DFT results

monoclinic Li4Ca3Ge2N6 (space group C2/m) was studied in r2SCAN, where its calculated least direct gap equals 3.13 eV.
A (1 1 1)-oriented surface of monoclinic copper metavanadate (CuV2O6) (space group C2/c) was studied in r2SCAN, where its surface energy equals 0.73 J/m².
Within G0W0 with the Wannier-Mott model (from r2SCAN), monoclinic HfZrN2IBr (space group P21/m) is found to have an energy of the lowest direct exciton by G0W0 and the Bethe-Salpeter equation of 3.05 eV.
Within r2SCAN, orthorhombic Ni34Zn12N11 (space group Amm2) is found to have an energy of formation of -0.15 eV per atom.